DFT results

crystal	space group	system	functional	remark	result	observed
As₃F₃Y₄	P2/m	-	SevenNet-0 (machine-learned potential)	-	shear modulus (Hill average) 21.68 GPa; Young's modulus (Hill average) 58.74 GPa	-
ordered Ge₀.₅Si₄.₅C₂	Cm	(100) biaxial strain, ε = +1.5%	optB88-vdW	-	density of states within about 0.4 eV of the Fermi level 0.068 states/eV per atom	-
As₂Br₃P₅	Cm	in the As₂P₅Cl₃ lattice	r2SCAN+rVV10	doubtful	density of states within about 0.2 eV of the Fermi level 0.258 states/eV per atom	-
ordered Ga₀.₅Al₀.₅N	P4/mmm	(001) biaxial strain, ε = +1.6%	SevenNet-0 (machine-learned potential)	-	volume 9 Å³/atom	-
Sr2HfZrO6	P4/mmm	at 10 GPa	hybrid DFT (HSE06)	-	calculated band gap 5.2 eV	-
MnAs	P63/mmc	on the lattice of MnSb	optB88-vdW	-	magnetic moment 1.7 μB/atom	unstrained MnAs (phase not stated): saturation moment per atom = 1.7 μB (low-temperature saturation value)
As₂MgSi	R3̄m	(0001) biaxial strain, ε = +1%	DFT-PBE	-	density of states within about 0.2 eV of the Fermi level 0.456 states/eV per atom; mean Fermi velocity 6.031 10⁵ m/s; mean in-plane stress, positive in tension 1.446 GPa	-
NaCaBr3	Pm-3m	-	DFT (r2SCAN)	doubtful	hole mass (harmonic mean over directions) 1.434 m_e	-